hybrid DFT (HSE06) gives single In adatom on a freestanding 1T-SnSe2 monolayer (remark: depends on the cell's size; not checked against measurements) a charge-neutral formation energy relative to the elemental solid of In of 0.06 eV.
r2SCAN on HSE06 geometries gives a La-for-Al substitution complexed with a Cl-for-O substitution in alpha-alumina (#167) (charge state 0, total spin 1/2, approximate point group C1) (remark: this charge is never the stable one) a spin population summed over all Al atoms of 0.28 electrons, a spin population summed over all Cl atoms of 0.05 electrons, a spin population summed over all La atoms of 0.32 electrons and a spin population summed over all O atoms of 0.35 electrons.
r2SCAN molecular dynamics gives one impact of a neutral 25 eV H atom on NH2/NH-terminated amorphous Si3N4 after structural rearrangement (normally incident, aimed 1.12 Å from N at depth 4.2 Å and 0.41 Å from Si at depth 5.2 Å, substrate temperature 0 K, depths relative to the highest substrate atom, negative above it) (remark: one trajectory, not a mean; a learned potential made the glass) a lattice kinetic energy of the slab at time 33.6 fs of 1.27 eV and a lattice kinetic energy of the slab at time 74 fs of 1.26 eV.
DD-PBE0 on HSE06 geometries gives a H interstitial complexed with an Al-for-Zr substitution in monoclinic zirconia (#14) (charge -1, spin 1/2, about C1 symmetry, nucleus: Zr with 7 O at 2.03 to 2.31 Å, 3.92 Å from the atom with the most spin) (remark: hardly checked against measurements for such a metal; this charge is never the stable one; the orbital term is left out, and may be large; the isotropic part lacks core polarization) a Zr-91 spin-dipolar hyperfine constant A_dip (A∥ = A_iso + 2A_dip) of 0.93 MHz.
HSE06 ΔSCF gives a Si atom (bonded to 3 N at 1.73 to 1.77 Å and 1 Si at 2.63 Å; 1.3 Å from the defect's centre; 3.3 Å into the amorphous Si3N4 from the interface at the N face (000-1) of GaN) at an N vacancy (charge -1; 4.0 Å into the amorphous Si3N4 from the interface at the N face (000-1) of GaN) in a stack of GaN capped with Si3N4 on its polar surfaces (remark: atoms' shifts narrowly missed their lab check; one small model of the interface; a bond of the stack has broken; the frozen core made Si's shifts 12% too large in test molecules) a defect-induced shift in the Si 2p binding energy of the same atom of -0.61 eV.
r2SCAN+rVV10 predicts that a C atom (bonded to 3 H and C; one of 3 alike) of intact adsorbed tBuOH on adsorbate-free Ir (111) facet (adsorbed at a surface density of 0.98 × 10¹⁴ per cm²) has a length of the shortest carbon–hydrogen bond of 1.09 Å, a largest bond length d(C–H) of 1.10 Å, a length of the C–C bond of 1.52 Å and a height relative to the topmost heavy atom of the surface before adsorption of 3.4 Å.
ωB97M-V//ωB97X-D3(BJ) predicts that the gas-phase dissociation GaMe2(NMe2)⁺ → GaMe2 + NMe2⁺ (rearranged) (remark: not checked against measurements) has a reaction energy for dissociation at 0 K of 1.74 eV.
rev-vdW-DF2 gives subsurface interstitial S under the Al-terminated γ-TiAl(110) surface (indices of the four-atom cell, 1.5 S atoms/nm², most stable site up to 2.15 Å deep) (remark: this method missed its lab check on pure metals; metastable, as a structure with a displaced host atom lies lower) a S absorption energy relative to H2S(g) − H2(g) (negative if exothermic) of -0.11 eV and an energy relative to adsorbed S of 2.19 eV.
B3LYP-D4/C-PCM gives the third transition state (TS3) in the aqueous H2O2 oxidation of the In-P bond of the In(OH)2(H2O)-PH2 cluster model of InP (3 further explicit waters, etchant at 1 mol/L, multistep oxidation; at this point: In-O forms and 2 H transfers) a d(In–P) for the bond to the leaving group of 2.556 Å, a magnitude of the imaginary wavenumber of 435 cm⁻¹, a length of the forming In–O bond of 2.552 Å and an attack angle relative to the bond to the leaving group of 76 °.
RPBE//rev-vdW-DF2 predicts that Mo(N(CH3)2)4 coadsorbed with 14.3 Al per nm² on Mo(110) (in-plane cell area 1.75 nm²) (remark: the same calculation in rev-vdW-DF2 missed its lab check on clean surfaces; an adsorbed state may be short-lived; it binds differently on the clean surface) has a change in adsorbate binding energy from the clean surface (positive = weakened, negative = strengthened) of 0.28 eV.
ωB97X-D3(BJ) predicts that the product complex of the gas-phase abstraction Ti(CH3)Cl3 + SiCl3 → Ti(CH3)Cl2 + SiCl4 (doublet) has a r(Ti–Cl) of the scissile bond of 4.49 Å, a Mayer bond order (MBO) of the Ti–Cl bond cleaved during the reaction of 0.00, a separation of the silicon and chlorine atoms between which the reaction forms a bond of 2.00 Å and a MBO of the Si–Cl bond that forms in the reaction of 1.33.
r2SCAN+rVV10 gives a surface Ga atom (bonded to H and 3 N; 0.1 Å above the adsorbate-free surface's top heavy atom) beside reacted SiH3(NiPr2) (split into C6H16NSi (on Ga and N) and H (on Ga)) on clean (10-10) surface of GaN (adsorbed at a surface density of 1.01 × 10¹⁴ per cm²) (remark: other products may be lower) a Ga–H bond length of 1.56 Å, a length of the shortest gallium–nitrogen bond of 1.94 Å and a largest bond length d(Ga–N) of 2.05 Å.